DFT results

rhombohedral YOCl, point defect Te_Cl, 1 in 8 by rVV10 (remark: doubtful: differences from other cells or methods may come from unequal k-meshes, smearings or other settings) → largest local spin magnetic moment μ_spin 0.627 μB
Ca-Ru-Ga compound Ca2RuGa3 (P63/mmc, hexagonal), (10-10) surface, 4.7 Å film by r²SCAN → surface formation energy 0.88 J/m2
Ta-Ru-Al compound TaRu3Al2 (P4/mmm, tetragonal) by PET-MAD-S 1.6 (machine-learned potential) → bulk modulus B0 208 GPa
Sr2AgCu3Sb4 (P-4m2) by PBEsol → density of states N(E) averaged over approximately EF ± 0.4 eV 0.310 states/eV per atom
ruthenium palladium arsenide RuPdAs (F-43m, cubic), point defect P_As, 1 in 16 by r²SCAN → cell parameter a 5.735 Å, average of the 8 shortest interatomic distances from the doping site 2.426 Å, change in average atomic volume -0.583 %
NbIrCo4 (F-43m), neutral N interstitial, 24-atom cell by PBEsol → density of states N(E) averaged over approximately EF ± 0.4 eV 1.327 states/eV per atom, spin polarization near the Fermi level -37.46 %, total magnetic moment per cell 17.74 μB, largest local spin magnetic moment μ_spin 1.317 μB
Sn5GeSi5C (Cm, monoclinic) by r²SCAN → mixing energy relative to Sn6Si5C and Ge6Si5C in the Cm structure 27.32 meV per atom
Ni-Al compound Ni5Al (Pmmn, orthorhombic), (001) surface, 9.9 Å film by HSEsol → density of states N(E) averaged over approximately EF ± 0.2 eV 0.323 states/eV per atom, spin polarization near the Fermi level -14.63 %, largest local spin magnetic moment μ_spin 0.957 μB
radium calcium arsenide RaCa2As2 (P-3m1, trigonal) by SCAN (remark: doubtful: it includes the strain energy of another functional's geometry) → formation energy -1.30 eV/atom
Y-Au-Zn compound Y4Au3Zn (P4/mmm, tetragonal) by rev-vdW-DF2 → density of states N(E) averaged over approximately EF ± 0.4 eV 0.719 states/eV per atom
Cd3Zn2Se4Te (R3m, rhombohedral), neutral point defect Vac_Zn (next to 4 Se), 40-atom cell by LDA (remark: doubtful: the moment doesn't fit the electron count, so bands are partly filled on this k-mesh) → calculated gap between the highest occupied and lowest unoccupied levels 0.000 eV
silver aluminum sulfide AgAlS2 (Pna21, orthorhombic), (100) surface, 9.9 Å film by HSE06 → surface formation energy 0.49 J/m2